compound  space group  case  functional  remark  result
MgZnO2:In (Pmc2₁, No. 26) with In substituting for 3.12% of the Zn (6.6×10²⁰ cm⁻³)  -  ordered alloy, periodically repeated neutral dopants, lattice constants fixed at the undoped r2SCAN values, no SOC  TASK on r²SCAN geometries  not checked against measurements  doping-induced valence band edge shift (aligned at the host cores) -0.018 eV; retained spectral weight at the valence band maximum (VBM) 96 %; proportion of the VBM wavefunction residing on In 0.0 %; ΔE_C on doping (host-core aligned) -0.209 eV; fraction of spectral weight preserved at the conduction band edge 94 %; atom-projected weight of In at the conduction band edge E_C 9.5 %
oxygen vacancy (V_O) close to the interface between amorphous La2O3 and amorphous SiO2  -  a-SiO2 side, 3.3 Å from interface 1, site with 2 Si nearest neighbors  HISS  one site in one model; a metastable level in HSE06; the same calculation in HSE06 missed its lab check  Fermi level above the amorphous La2O3 VBM at which charge states +2 and +1 have equal formation energy 1.47 eV; Fermi level above the amorphous La2O3 VBM at which charge states +1 and 0 have equal formation energy 0.79 eV; Fermi level above the amorphous La2O3 VBM at which charge states 0 and -1 have equal formation energy 4.81 eV
zinc-blende GaAs  F-43m  interstitial C, net spin 1 μB at charge +1 and 2 μB at charge 0, in a metastable form at charge +1  DD-r²SCAN  the spin is unsure; such values missed their lab check  PL FWHM (0 K, electron capture, initial charge +1) 0.14 eV
F at a subsurface interstitial site of the Ni-terminated δ-phase Ni2Si(100) surface  -  lattice axes b < a < c, F coverage 5.7 nm⁻² (3 atoms per cell), most weakly bound adatom in its most stable site between 2.15 and 4.3 Å deep, other adatoms remaining on the surface  rev-vdW-DF2  this method missed its lab check on pure metals; metastable, as a structure with a displaced host atom lies over 1 eV lower  energy difference ΔE with respect to F at the surface adsorption site 4.26 eV
amorphous In-Ga-Zn-O (In:Ga:Zn = 2:3:1)  -  O vacancy holding one H (charge +1)  r2SCAN meta-GGA  not checked against measurements; a learned potential made the glass; with the core hole its sign may differ; some sites include a lasting rearrangement of the glass  1σ spread of the initial-state O 1s core-level shift over 24 defect sites, each averaged over all O within 4 Å of the defect, referenced to the same atoms without the defect 0.13 eV
Hf0.5Zr0.5O2 (polar orthorhombic, No. 29) doped with Si and Ce on 3.12% and 3.12% of the cation sites respectively  -  mechanically free, single Hf15Zr15SiCeO64 SQS, monodomain, long axis as 1, polarization as 3, sign of P taken from the fluorite reference  DFT (PBEsol)  not checked against measurements  elastic stiffness C11 366 GPa; elastic stiffness C22 370 GPa; elastic stiffness C33 355 GPa; elastic stiffness C23 129 GPa; elastic stiffness C13 115 GPa; elastic stiffness C12 147 GPa
parallel-plate capacitor of wurtzite-type Al0.67Sc0.33N(0001) with both Mo(110) plates grounded  -  8 cation planes thick, ordered alloy with zigzag chains of the rarer cation, bcc Mo strained to fit the film, single domain, with Y in place of all the outermost cations at its top interface, polarized away from the top interface  HSE06 band edges on the r²SCAN+rVV10 line-up  this method missed its lab check; carriers spilled into the film in r2SCAN+rVV10, so barriers and fields reflect a pinned band edge, not the interface  electron Schottky barrier height with polarization pointing away from the interface -0.10 eV; E_C − E_F at the interface that the polarisation points towards 1.92 eV; hole SBH at the interface on the tail side of the polarization vector 4.41 eV; depth of the valence-band maximum below the electrode Fermi level (P toward the interface) 2.39 eV
amorphous Ga-Zn-O with Ga:Zn = 1:1  -  O atom (neighbours Ga at 1.81 Å (which has 4 O), Zn at 1.89 Å (4 O), Zn at 1.95 Å (4 O); 2.65 Å from the defect) at interstitial H (charge -1; as H on metal; nearest metals Zn at 1.6 Å, Zn at 1.7 Å, Ga at 2.8 Å, Ga at 3.3 Å and Zn at 3.4 Å)  LAK on r²SCAN geometries  such values missed their lab check; a learned potential made the glass; usually not the lowest form at this charge; includes a lasting rearrangement of the glass  ¹⁷O quadrupole coupling constant (C_Q) 4.43 MHz; quadrupole asymmetry parameter η 0.37
SiC (carborundum)  P6_3mc, #186  aluminum interstitial at the 90-degree C-core basal-plane Shockley partial, 4H polytype, Burgers vector 1/3⟨1-100⟩, line along ⟨11-20⟩, glide plane (0001), core structure: glide set, with the double-period reconstruction, one defect per 12.3 Å of line  r2SCAN meta-GGA  this method missed its lab check in Si  segregation energy from the bulk (charge state +3) to the dislocation core (charge state +1), Fermi level at mid-gap, sign chosen so that positive means attraction 3.79 eV; binding energy to the dislocation in charge state +3 (positive = attractive) 1.74 eV; binding energy to the dislocation in charge state +2 (positive = attractive) 3.42 eV; binding energy to the dislocation in charge state +1 (positive = attractive) 4.71 eV
product complex (PC) for the ligand exchange SiHCl2CH3(g) + Al(CH3)3(g) → SiHCl(CH3)2(g) + Al(CH3)2Cl(g)  -  multiplicity = 1  PBE0-D3(BJ)//ωB97X-D3(BJ)  not checked against measurements  relative enthalpy at 298 K (vs. separated reactants) -126.9 kJ mol⁻¹
amorphous Ga-Zn-O with Ga:Zn = 1:2  -  Ga atom (with a share of the trapped electrons; neighbours O at 1.88, 1.94, 1.96 and 2.11 Å; nearest metal Ga at 2.56 Å; 1.87 Å from the defect) at an O vacancy holding one H (charge -1; as H on metal; the missing O was bonded to 3 Ga; nearest metals Ga at 1.5 Å, Ga at 1.9 Å, Ga at 2.0 Å, Zn at 2.5 Å and Zn at 3.4 Å)  LAK ΔSCF on r²SCAN geometries  not checked against measurements; a learned potential made the glass; it may ionize in a larger cell; metals trap two of the electrons, and in HSE06 such forms are almost never as stable as charge +1; without the cell's charged background, about 0.2 eV higher per unit of positive charge  Ga 2p XPS binding energy shift vs. the mean over Ga atoms in the defect-free film -0.88 eV
amorphous In-Zn-O with In:Zn = 1:2  -  Zn atom (bonded to 5 O; to 4 O without the defect; 2.70 Å from the defect) at an O vacancy (charge +2; the missing O was bonded to 2 In and 2 Zn; nearest metals Zn at 2.2 Å, Zn at 2.7 Å, In at 2.8 Å, In at 3.0 Å and Zn at 3.1 Å)  r2SCAN meta-GGA  not checked against measurements; a learned potential made the glass; without the cell's charged background, about 0.2 eV higher per unit of positive charge; with the core hole its sign may differ  initial-state Zn 1s binding energy relative to the average for zinc in the defect-free film -0.10 eV; initial-state ΔBE(Zn 1s) vs. the same atom without the defect 0.13 eV
polar orthorhombic Hf0.5Zr0.5O2(111) thin film (space group Pca2_1) with platinum (111) top and bottom electrodes shorted together  -  6 cation planes thick, ordered alloy, fcc Pt strained to fit the film, abrupt single-domain model, polarization counted from cubic fluorite, with 1/2 O added and 1/2 H added for each outermost cation at its top interface, polarized away from the top interface  RPBE on r²SCAN+rVV10 geometries  the same calculation in HSE06 missed its lab check; an electrode reconstructed  electron Schottky barrier height with polarization pointing away from the interface 2.65 eV; E_C − E_F at the interface that the polarisation points towards 2.14 eV; hole SBH at the interface on the tail side of the polarization vector 1.48 eV; depth of the valence-band maximum below the electrode Fermi level (P toward the interface) 1.99 eV
TiSi2 (titanium disilicide)  Fddd, #70  randomly distributed substitutional Pt on Ti sites, mean over directions with stationary atoms, defect-to-lattice-site ratio 11.9:100, or 36% of the titanium positions  r²SCAN + Kubo-Greenwood on PBEsol geometries  many defects may have changed form on relaxing; a cell changed shape, which a film might not allow  residual resistivity ρ_0 223 uOhm cm; residual resistivity per unit defect concentration 19 μΩ cm per % of sites
HfZrO4  Pc  F on O's site next to La on Zr's site, polar orthorhombic phase, Hf and Zr in alternate (001) planes, charge -1, spin 1/2, on the O site with 1 Hf and 2 Zr at a mean 2.11 Å, about C1 symmetry, nucleus: Hf with 7 O at 2.04 to 2.25 Å, 3.48 Å from the atom with the most spin  r²SCAN on HSE06 geometries  this charge is never the stable one  local spin population from Voronoi analysis 0.009 electrons
AB-type thermal ALD process for Mo on Mo(111) (A = Mo((CH3)3CN)2(N(CH3)2)2, B = NH3)  -  doses: 10 Pa for 2 s then 100 Pa for 10 s, with 5 s purges  a mean-field microkinetic model on RPBE//rev-vdW-DF2 (worse than guessing on published processes)  this model missed its lab check; the model has no sink for the precursor's carbon, so any that stays limits growth; saturation is unsure, as dense layers rebuild the surface; no growth of Mo, with solid Mo2C favoured; that may be false, as this functional puts deposition too far uphill  net Mo atom uptake per ALD cycle at 200 °C 0.00 atoms/nm²
monoclinic HfO2(010) between TiN(001) electrodes with 7.5 more O per nm²  -  Hf atom (bonded to 5 O at 2.03 to 2.27 Å and 1 N at 2.05 Å; bonded to the added N; 3.0 Å into the monoclinic HfO2(010) from the electrode's outer plane) at N on O's site (1.5 Å into the monoclinic HfO2(010) from the electrode's outer plane) in a stack  r²SCAN ΔSCF  atoms' shifts narrowly missed their lab check; one small model of the interface; includes a wider rearrangement of the stack; the frozen core made Hf's shifts 21% too large in test molecules  XPS binding-energy shift of Hf 4f from the same atom's defect-free value -0.20 eV
a bilayer of HfSSe (S-Hf-Se from the bottom) on ZrS2 in AbC AcB stacking  -  sites lettered from the bottom, anions in capitals, strained to a common lattice  rev-vdW-DF2  not checked against measurements  absolute VBM position (referenced to the vacuum above) -5.896 eV; conduction band edge with respect to the vacuum level above the slab -5.436 eV
H_i in a-In-W-O (In:W = 14:1)  -  mean value over samples  DD-PBE0 + transition-state theory with r²SCAN prefactors  a learned potential made the glass; the activation energy is too high, to judge by measurements on In-Ga-Zn oxides  log D (base 10, D in cm²/s) at 100 °C with E_F pinned at the CBM and trapping in the -1 charge state -18.3; log D (base 10, D in cm²/s) at 200 °C with E_F pinned at the CBM and trapping in the -1 charge state -14.8; log D (base 10, D in cm²/s) at 300 °C with E_F pinned at the CBM and trapping in the -1 charge state -12.5; log D (base 10, D in cm²/s) at 400 °C with E_F pinned at the CBM and trapping in the -1 charge state -10.9
clean (001) surface of silicon with 2×1 periodicity  -  reaction PH2C(CH3)3(g) → PHC(CH3)3* + H* (dissociative adsorption) at facing atoms of two dimer rows (bare Si and bare Si), 2.36 nm² surface cell  r²SCAN+rVV10  a state with two lone dangling bonds may have a lower, spin-polarized form  product-state bond length of the newly formed P–Si bond 2.26 Å; product-state bond length of the newly formed H–Si bond 1.49 Å
gaseous CH2CHNCCH2  -  10 Pa mixed with 100 Pa of N2  unimolecular rate theory on ωB97M(2)//PBE0-D3(BJ)  the same calculation in ωB97M-V missed its lab check on main-group rates; faster routes may be missing  log10 of the upper limit to the total single-step unimolecular decomposition rate in s⁻¹ at 100 °C -20.5; log10 of the upper limit to the total single-step unimolecular decomposition rate in s⁻¹ at 200 °C -12.4; log10 of the upper limit to the total single-step unimolecular decomposition rate in s⁻¹ at 300 °C -7.2; log10 of the upper limit to the total single-step unimolecular decomposition rate in s⁻¹ at 400 °C -3.8; temperature for an upper-limit total one-step unimolecular decomposition rate of 0.01 s⁻¹ 470 °C
TaP (tantalum monophosphide)  I4_1md, #109  freestanding 3.04-nm-thick (112)-oriented thin film, Ta-terminated upper face, dissimilar lower face, 28 atomic layers, I ∥ [11-1] at 300 K  PBEsol on rescaled r²SCAN geometries  not checked against measurements; functionals differ widely on its moments  conductance per unit width in the ballistic limit (Fermi energy shifted by -0.2 eV) 4.13 G₀/nm; conductance per unit width in the ballistic limit (Fermi energy shifted by -0.1 eV) 4.36 G₀/nm; conductance per unit width in the ballistic limit (Fermi energy shifted by +0.1 eV) 4.30 G₀/nm; conductance per unit width in the ballistic limit (Fermi energy shifted by +0.2 eV) 5.42 G₀/nm
reaction of HF with Ge(OH)(SiH3)3 in water to give H2O and GeF(SiH3)3  -  undissociated solutes at 1 mol L⁻¹ in pure water, no explicit solvent molecules  r²SCAN-D4/SMD//B3LYP-D4  checked against only a few measurements; the continuum hydrates HF too weakly  reaction free energy at 25 °C -32.1 kJ mol⁻¹
amorphous In-Zn-O with In:Zn = 5:1  -  In atom (bonded to 6 O; 3.06 Å from the defect) at interstitial H (charge -1; as H on metal; nearest metals In at 1.8 Å, In at 2.1 Å, In at 2.8 Å, In at 3.1 Å and In at 3.2 Å)  r2SCAN meta-GGA  such values missed their lab check, which had only other elements; a learned potential made the glass; usually not the lowest form at this charge  C_Q(¹¹⁵In) 182 MHz; quadrupole asymmetry parameter η 0.45